Relaxed structures from a DFT study of these cases:
- solid Zr(C15H28N3)(NMe2)3 (C15H28N3 has SMILES CN(C)C(=NC1CCCCC1)[N-]C1CCCCC1); molecular crystal, hypothetical packing copied from the Ti analogue
- gaseous Zr(C15H28N3)(NMe2)3 (C15H28N3 has SMILES CN(C)C(=NC1CCCCC1)[N-]C1CCCCC1); hypothetical packing copied from the Ti analogue

They can include metastable forms, forms that only their symmetry keeps from distorting, and reference structures, such as a clean host or a free molecule. Many lattices were held, and may come from another functional.

The crystal (ZrC21H46N6), relaxed in rev-vdW-DF2 with the lattice free:
{"group": "P2_1/c", "cell": {"a": 12.694, "b": 11.127, "c": 18.446, "beta": 106.48}, "sites": [["C", "4e", 0.0074, 0.5199, 0.6934], ["C", "4e", 0.0414, 0.1935, 0.745], ["C", "4e", 0.0555, 0.1569, 0.521], ["C", "4e", 0.0649, 0.2177, 0.0565], ["C", "4e", 0.1116, 0.1268, 0.0115], ["C", "4e", 0.1648, 0.599, 0.1843], ["C", "4e", 0.1661, 0.1157, 0.5115], ["C", "4e", 0.2135, 0.2084, 0.468], ["C", "4e", 0.2251, 0.168, 0.0063], ["C", "4e", 0.2304, 0.6972, 0.5533], ["C", "4e", 0.2582, 0.6932, 0.868], ["C", "4e", 0.2831, 0.5344, 0.4792], ["C", "4e", 0.3124, 0.5706, 0.8668], ["C", "4e", 0.3341, 0.5247, 0.6193], ["C", "4e", 0.335, 0.7178, 0.4212], ["C", "4e", 0.3416, 0.249, 0.2554], ["C", "4e", 0.3565, 0.5585, 0.2163], ["C", "4e", 0.4201, 0.584, 0.8458], ["C", "4e", 0.4431, 0.2334, 0.8865], ["C", "4e", 0.4447, 0.7076, 0.4017], ["C", "4e", 0.4984, 0.6693, 0.9007], ["H", "4e", 0.0012, 0.661, 0.8129], ["H", "4e", 0.006, 0.6593, 0.0353], ["H", "4e", 0.0156, 0.687, 0.4388], ["H", "4e", 0.0178, 0.7493, 0.2366], ["H", "4e", 0.0252, 0.0917, 0.5555], ["H", "4e", 0.0254, 0.5563, 0.3446], ["H", "4e", 0.0565, 0.1185, 0.9532], ["H", "4e", 0.0582, 0.0177, 0.2482], ["H", "4e", 0.0644, 0.5709, 0.6687], ["H", "4e", 0.0864, 0.5752, 0.1953], ["H", "4e", 0.11, 0.2485, 0.2412], ["H", "4e", 0.1167, 0.0369, 0.0375], ["H", "4e", 0.1198, 0.2221, 0.115], ["H", "4e", 0.1573, 0.0277, 0.4826], ["H", "4e", 0.1587, 0.5735, 0.1249], ["H", "4e", 0.1589, 0.2176, 0.4095], ["H", "4e", 0.1673, 0.6788, 0.5829], ["H", "4e", 0.1725, 0.6988, 0.1872], ["H", "4e", 0.1815, 0.6839, 0.8847], ["H", "4e", 0.1887, 0.7314, 0.4967], ["H", "4e", 0.2247, 0.102, 0.5682], ["H", "4e", 0.2346, 0.7325, 0.8105], ["H", "4e", 0.2554, 0.5094, 0.8272], ["H", "4e", 0.2697, 0.0174, 0.1409], ["H", "4e", 0.2782, 0.1813, 0.065], ["H", "4e", 0.2791, 0.2073, 0.7088], ["H", "4e", 0.2858, 0.7327, 0.0856], ["H", "4e", 0.2943, 0.1791, 0.4633], ["H", "4e", 0.3177, 0.1531, 0.2577], ["H", "4e", 0.3297, 0.5285, 0.9235], ["H", "4e", 0.3476, 0.5293, 0.1571], ["H", "4e", 0.3545, 0.7463, 0.9795], ["H", "4e", 0.3786, 0.5903, 0.6619], ["H", "4e", 0.3814, 0.655, 0.2193], ["H", "4e", 0.3929, 0.0442, 0.1133], ["H", "4e", 0.4022, 0.6208, 0.7878], ["H", "4e", 0.4204, 0.2494, 0.2401], ["H", "4e", 0.4241, 0.1792, 0.6147], ["H", "4e", 0.4252, 0.5074, 0.2537], ["H", "4e", 0.4285, 0.6655, 0.3454], ["H", "4e", 0.4303, 0.1723, 0.4021], ["H", "4e", 0.4547, 0.178, 0.9376], ["H", "4e", 0.4592, 0.0043, 0.3451], ["H", "4e", 0.4792, 0.7325, 0.6299], ["H", "4e", 0.4796, 0.1298, 0.5418], ["H", "4e", 0.4999, 0.1468, 0.0572], ["N", "4e", 0.0808, 0.0948, 0.7968], ["N", "4e", 0.2562, 0.539, 0.2372], ["N", "4e", 0.2756, 0.084, 0.9651], ["N", "4e", 0.2821, 0.6003, 0.4171], ["N", "4e", 0.2895, 0.5872, 0.5481], ["N", "4e", 0.3517, 0.1887, 0.8262], ["Zr", "4e", 0.2449, 0.0517, 0.8357]]}

A free molecule (21 C, 46 H, 6 N and 1 Zr atoms), relaxed in rev-vdW-DF2:
74
pbc="F F F"
H 0.011 2.567 2.293
H 0.923 4.035 1.815
H 1.653 2.849 2.937
H 3.65 2.096 1.397
H 3.096 3.569 0.549
H 3.209 2.029 -0.342
H -3.778 -1.351 -2.814
H -2.264 -0.434 -3.073
H -3.72 0.389 -2.433
H -4.5 -0.23 -0.121
H -3.504 -1.367 0.833
H -4.452 -1.955 -0.563
H 0.149 -3.994 1.911
H -0.352 -4.053 0.198
H -1.577 -4.198 1.495
H -1.32 -0.61 2.412
H -2.17 -2.135 2.807
H -0.453 -1.924 3.255
H 1.865 -2.068 -3.243
H 1.553 -0.418 -2.629
H 0.658 -1.036 -4.058
H -1.043 -2.819 -3.703
H -1.423 -3.319 -2.034
H 0.11 -3.842 -2.798
H -3.839 3.033 -2.108
H -3.8 4.797 -1.935
H 4.886 -3.162 2.669
H 3.139 -3.389 2.46
H -1.314 4.754 -1.768
H -1.832 3.958 -3.263
H -2.842 4.583 0.352
H -4.355 3.669 0.246
H 4.597 -0.69 2.661
H 3.569 -1.408 3.911
H 5.036 -2.032 0.455
H 4.294 -3.628 0.264
H -1.578 1.714 -2.194
H -0.052 2.618 -2.074
H -3.083 1.537 -0.079
H -2.563 2.336 1.416
H 2.307 0.317 2.604
H 1.585 -1.289 2.381
H 2.014 -2.602 0.223
H 3.033 -1.887 -1.037
H -0.603 3.288 0.23
H 3.53 0.036 0.43
N 1.564 2.208 0.935
N -2.686 -0.877 -1.054
N -0.803 -2.242 1.175
N 0.046 -1.808 -2.173
N -0.458 1.175 0.181
N 1.437 -0.021 0.007
C 1.005 2.958 2.046
C 2.952 2.477 0.625
C -3.126 -0.552 -2.396
C -3.827 -1.115 -0.189
C -0.641 -3.68 1.194
C -1.203 -1.708 2.463
C 1.072 -1.309 -3.062
C -0.603 -2.996 -2.698
C -3.284 3.868 -1.64
C 3.984 -2.716 2.217
C -1.844 3.867 -2.164
C -3.314 3.699 -0.118
C 3.712 -1.335 2.819
C 4.133 -2.626 0.696
C -1.102 2.598 -1.731
C -2.57 2.432 0.316
C 2.486 -0.683 2.172
C 2.907 -1.971 0.054
C -1.131 2.416 -0.203
C 2.632 -0.581 0.643
C 0.884 1.135 0.381
Zr -0.672 -0.954 -0.43

A free molecule (21 C, 46 H, 6 N and 1 Zr atoms), relaxed in rev-vdW-DF2:
74
pbc="F F F"
H 1.603 2.804 3.019
H -0.003 2.605 2.261
H 1.027 4.008 1.829
H 3.337 1.838 -0.131
H 3.659 1.905 1.635
H 3.251 3.394 0.735
H -3.625 -1.128 0.625
H -4.516 -1.691 -0.818
H -4.486 0.045 -0.413
H -3.665 -1.177 -3.032
H -2.083 -0.36 -3.209
H -3.523 0.565 -2.68
H -0.212 -3.962 1.973
H -0.595 -4.02 0.231
H -1.913 -4.077 1.438
H -1.524 -0.495 2.328
H -2.481 -1.965 2.681
H -0.791 -1.839 3.247
H 1.945 -2.215 -3.087
H 1.689 -0.541 -2.514
H 0.852 -1.13 -3.989
H -0.967 -2.812 -3.718
H -1.479 -3.26 -2.07
H 0.066 -3.883 -2.727
H -3.479 3.21 -2.432
H -3.341 4.972 -2.291
H 4.494 -3.413 3.023
H 2.757 -3.539 2.692
H -0.883 4.781 -1.934
H -1.335 3.98 -3.447
H -2.574 4.755 0.067
H -4.129 3.934 -0.137
H 4.352 -0.927 2.986
H 3.198 -1.576 4.162
H 4.865 -2.309 0.822
H 4.048 -3.861 0.584
H -1.304 1.753 -2.317
H 0.262 2.565 -2.097
H -2.974 1.72 -0.323
H -2.521 2.521 1.193
H 2.134 0.21 2.763
H 1.336 -1.353 2.496
H 1.84 -2.708 0.378
H 2.984 -2.061 -0.809
H -0.42 3.323 0.144
H 3.485 -0.158 0.681
N 1.62 2.129 1.026
N -2.66 -0.731 -1.214
N -1.011 -2.171 1.151
N 0.08 -1.837 -2.137
N -0.403 1.204 0.146
N 1.427 -0.101 0.114
C 1.029 2.932 2.082
C 3.04 2.314 0.812
C -3.866 -0.88 -0.421
C -2.992 -0.411 -2.587
C -0.931 -3.616 1.199
C -1.47 -1.596 2.401
C 1.187 -1.41 -2.966
C -0.601 -2.996 -2.685
C -2.909 4.02 -1.939
C 3.655 -2.918 2.507
C -1.437 3.918 -2.35
C -3.064 3.89 -0.421
C 3.421 -1.519 3.083
C 3.915 -2.849 1
C -0.811 2.617 -1.836
C -2.438 2.591 0.093
C 2.283 -0.802 2.349
C 2.777 -2.13 0.271
C -0.967 2.475 -0.312
C 2.542 -0.722 0.833
C 0.919 1.089 0.438
Zr -0.7 -0.917 -0.456
